DFT results

HSE06 run on ZrO2, tetragonal, S.G. P42/nmc, 6.25% of cation sites occupied by Sn, relaxed lattice parameters and positions (zero stress), one Zr30Sn2O64 SQS, no configurational averaging (remark: not checked against measurements) finished: computed band gap (counting any defect levels) = 5.79 eV
LDA run on a 4-layer stack of BN in Ab Bc Ca Bc stacking, sites lettered from the bottom, anions in capitals (remark: not checked against measurements) finished: computed band gap = 4.03 eV
HSE06 run on wurtzite Al0.83Sc0.17N doped with 16.7% Ga on the cation sites, relaxed lattice parameters and positions (zero stress), one Al32Sc8Ga8N48 SQS, no configurational averaging (remark: this method missed its lab check) finished: computed band gap (counting any defect levels) = 4.90 eV
r²SCAN+rVV10 run on non-polar orthorhombic (Pbcn) HfO2 with W on 6.25% of the cation sites and compensating vacancies on 3.12% of the cation sites, stress-free, one quasi-random Hf29W2O64 cell (remark: not checked against measurements) finished: computed band gap (counting any defect levels) = 3.34 eV
HSE06 on r²SCAN+rVV10 geometries run on wurtzite Al0.75Sc0.25N:Mg (18.8% of cation sites) with compensating N vacancies (6.25% of N sites), relaxed lattice parameters and positions (zero stress), one Al27Sc12Mg9N45 SQS, no configurational averaging (remark: this method missed its lab check) finished: computed band gap (counting any defect levels) = 1.98 eV
HSE06 run on polar orthorhombic (Pca21) ZrO2 with Sc on 6.25% of the cation sites, compensating vacancies on 1.56% of the O sites and uncompensated vacancies on 3.12% of the O sites, stress-free, one quasi-random Zr30Sc2O61 cell (remark: not checked against measurements) finished: computed band gap (counting any defect levels) = 2.06 eV
HSE06 on r²SCAN+rVV10 geometries run on polar orthorhombic (Pca21) Hf0.5Zr0.5O2 with Ga on 12.5% of the cation sites and Ta on 12.5% of the cation sites, 0 GPa, one Hf12Zr12Ga4Ta4O64 quasirandom supercell, spatially uniform +P to −P switching, tetragonal pathway (remark: the tetragonal structure is distorted) finished: computed band gap (at the transition state) = 5.34 eV
r²SCAN run on wurtzite AlN doped with 25% Sc on the cation sites, (0001) film, +1% epitaxial strain, one Al36Sc12N48 SQS supercell (remark: the same calculation in HSE06 missed its lab check) finished: computed band gap (counting any defect levels) = 3.75 eV
r²SCAN+rVV10 run on orthorhombic antipolar Hf0.5Zr0.5O2 (space group No. 61, Pbca) containing lanthanum on 12.5% of its cation sites and charge-balancing oxygen vacancies on 3.12% of its O sites, relaxed lattice parameters and positions (zero stress), one Hf14Zr14La4O62 SQS, no configurational averaging (remark: not checked against measurements) finished: computed band gap (counting any defect levels) = 4.24 eV
r²SCAN+rVV10 run on Ca+Si co-substituted GaN in the zinc blende structure (cation site fractions: Ca 25%, Si 25%), relaxed lattice parameters and positions (zero stress), one Ga24Ca12Si12N48 SQS, no configurational averaging (remark: the same calculation in HSE06 missed its lab check) finished: computed band gap (counting any defect levels) = 1.44 eV
HSE06 on r²SCAN+rVV10 geometries run on polar orthorhombic Hf0.5Zr0.5O2 with Ce substituting for 6.25% of the cations, (111) thin film, in-plane biaxial strain +1%, one Hf15Zr15Ce2O64 quasirandom supercell, homogeneous ferroelectric switching along the Pbcm path in which O²⁻ penetrates the cation planes finished: computed band gap (at the transition state) = 3.89 eV
HSE06 run on HfO2, tetragonal, S.G. P42/nmc, cation sites 6.25% Al and 6.25% Nb, relaxed lattice parameters and positions (zero stress), one Hf28Al2Nb2O64 SQS, no configurational averaging (remark: not checked against measurements; the tetragonal cell is distorted, and is tetragonal only on average) finished: computed band gap (counting any defect levels) = 4.88 eV
HSE06 run on tetragonal (P42/nmc) ZrO2 with La on 6.25% of the cation sites, compensating vacancies on 1.56% of the O sites and uncompensated vacancies on 1.56% of the O sites, stress-free, one quasi-random Zr30La2O62 cell (remark: not checked against measurements; the tetragonal cell is distorted, and is tetragonal only on average) finished: computed band gap (counting any defect levels) = 2.20 eV
HSE06 on r²SCAN+rVV10 geometries run on polar orthorhombic (Pca21) HfO2, (001) film, -2% epitaxial strain (remark: not checked against measurements) finished: computed band gap = 6.13 eV
HSE06 on r²SCAN+rVV10 geometries run on Co-doped polar orthorhombic HfO2 (Pca2₁) with Co on 3.12% of cation sites and charge-compensating vacancies on 1.56% of O sites, zero stress, one Hf31CoO63 SQS supercell, coherent switching, oxygen moving across the cation planes, Pbcm pathway finished: computed band gap (at the transition state) = 4.08 eV
PBEsol run on polar orthorhombic (Pca21) HfO2 with La on 3.12% of the cation sites and Ta on 3.12% of the cation sites, stress-free, one quasi-random Hf30LaTaO64 cell (remark: not checked against measurements) finished: computed band gap (counting any defect levels) = 3.68 eV
r²SCAN+rVV10 run on AlN (wurtzite), Zn content 16.7% and Hf content 16.7% of cation sites, relaxed lattice parameters and positions (zero stress), one Al32Zn8Hf8N48 SQS, no configurational averaging (remark: the same calculation in HSE06 missed its lab check) finished: computed band gap (counting any defect levels) = 2.39 eV
RPBE//rev-vdW-DF2 run on α-aluminum fluoride (space group R-3c) (remark: on a k-mesh that can miss the band edges) finished: computed band gap = 8.16 eV; vs measured: band gap = 11.0 eV (approximate value)
HSE06 on r²SCAN+rVV10 geometries run on ilmenite BiScO3, SG R-3, σij = 0 (remark: not checked against measurements; the ilmenite-type cell's phonons weren't tested) finished: computed band gap = 4.05 eV
HSE06 on r²SCAN+rVV10 geometries run on 180° domain wall on the (110) plane in tetragonal KNbO3, both lattice directions normal to the polar axis strained by -2% (remark: not checked against measurements) finished: computed band gap (of a single domain, on the supercell's k-mesh) = 3.08 eV, computed band gap (with the walls, on the supercell's k-mesh) = 3.06 eV, valence band edge relative to a single domain's = 0.00 eV, conduction band edge relative to a single domain's = -0.01 eV
HSE06 on r²SCAN+rVV10 geometries run on rutile-phase TiO2 with 1 substitutional Si on the Ti sublattice per 8-formula-unit supercell, (101) layer lattice-matched to SnO2 by in-plane strain, P1 symmetry (remark: not checked against measurements) finished: computed band gap = 3.72 eV
HSE06 on r²SCAN+rVV10 geometries run on polar orthorhombic ZrO2 with Ti substituting for 6.25% of the cations, (001) thin film, -3% epitaxial strain, one Zr30Ti2O64 SQS supercell, lowest unconstrained path found for ferroelectric switching of 32 f.u. finished: computed band gap (at the transition state) = 4.74 eV
HSE06 run on polar orthorhombic Hf0.5Zr0.5O2 with Sn substituting for 6.25% of the cations, relaxed lattice parameters and positions (zero stress), one Hf15Zr15Sn2O64 SQS, no configurational averaging (remark: not checked against measurements) finished: computed band gap (counting any defect levels) = 5.47 eV
HSE06 on r²SCAN+rVV10 geometries run on wurtzite GaN with B on 8.33% of the cation sites, stress-free, one quasi-random Ga44B4N48 cell, uniform polarization reversal through the layered hexagonal structure finished: computed band gap (at the transition state) = 3.19 eV
r²SCAN+rVV10 run on Sr3Hf2O7 (space group Cmc21) (remark: this method missed its lab check) finished: computed band gap = 4.79 eV
r²SCAN+rVV10 run on w-ZnS with a 180° domain wall on (10-10), zigzag-type domain wall, IDB* configuration, strained biaxially by -4% transverse to the polar axis (remark: not checked against measurements; small changes of the gap are unreliable) finished: computed band gap (of a single domain, on the supercell's k-mesh) = 2.67 eV, computed band gap (with the walls, on the supercell's k-mesh) = 2.75 eV, valence band edge relative to a single domain's = 0.00 eV, conduction band edge relative to a single domain's = 0.08 eV
HSE06 on r²SCAN+rVV10 geometries run on wurtzite AlN doped with 33.3% Lu on the cation sites, (0001) thin film, -3% epitaxial strain, one Al32Lu16N48 SQS supercell, lowest unconstrained path found for ferroelectric switching of 48 f.u. finished: computed band gap (at the transition state) = 3.91 eV
LDA run on layered hexagonal (held flat) AlN with Ti on 4.17% of the cation sites and C on 4.17% of the anion sites, stress-free, one quasi-random Al46Ti2C2N46 cell (remark: the same calculation in HSE06 missed its lab check) finished: computed band gap (counting any defect levels) = 2.15 eV
r²SCAN+rVV10 run on rock salt GaN with In on 16.7% of the cation sites, stress-free, one quasi-random Ga40In8N48 cell (remark: the same calculation in HSE06 missed its lab check) finished: computed band gap (counting any defect levels) = 1.16 eV
PBEsol run on HfO2:Zr (P21/c monoclinic, Zr on 75% of cation sites) with the dopants filling neighbouring cation layers in turn, the layers normal to the b axis of the polar phase, Zr24Hf8O64 periodic cell, no epitaxial constraint, relaxed lattice finished: computed band gap (counting any defect levels) = 3.65 eV
HSE06 on r²SCAN+rVV10 geometries run on rock salt ZnO with uncompensated vacancies on 6.25% of the O sites, Zn48O45 periodic cell, no epitaxial constraint, relaxed lattice (remark: this method missed its lab check; an electronic state is unsure) finished: computed band gap (counting any defect levels) = 0.96 eV
HSE06 on r²SCAN+rVV10 geometries run on layered hexagonal AlN alloyed with Sc (41.7% of the cation sublattice), flat layers imposed, wz (0001) in-plane lattice, ε∥ = +3%, 1 SQS, Al28Sc20N48 (remark: this method missed its lab check) finished: computed band gap (counting any defect levels) = 2.39 eV